Crystal & Symmetry & System & Theory & Result \\
\hline
cubic Ir$_{4}$K$_{3}$Sn$_{4}$ & #217 & - & r2SCAN+rVV10 & density 8.50 g/cm³; E$_{hull}$ (compound itself excluded from the hull) 72 meV/atom; cohesive energy (E$_{coh}$) 4.46 eV per atom; electronic DOS g(E$_{F}$) 0.64 per eV per atom \\
orthorhombic KLuO$_{4}$Sn & #62 & - & r²SCAN & density 6.83 g/cm³; E$_{hull}$ (compound itself excluded from the hull) 13 meV/atom; cohesive energy (E$_{coh}$) 5.39 eV per atom \\
orthorhombic GaGe$_{2}$LuNi & #65 & interstitial hydrogen atom & r²SCAN & binding energy of a single interstitial H atom -0.29 eV; volume change on inserting one H atom 2.3 Å^3; net spin moment change of the simulation cell after inserting one hydrogen atom 0.00 μ_B \\
GaAs doped to 10^16.4 cm⁻³ with carbon and heat-treated at 400 °C following growth at 600 °C in 10^−1 bar of hydrogen with the anion chemical potential a fraction 0.38 of the way from the anion-poor to the anion-rich limit & - & - & VASP (PBEsol) & base-10 logarithm of the hole concentration per cm³ 16.60; log10 of the solubility limit in cm⁻³ 11.65; supersaturation of the dopant 0.825 eV \\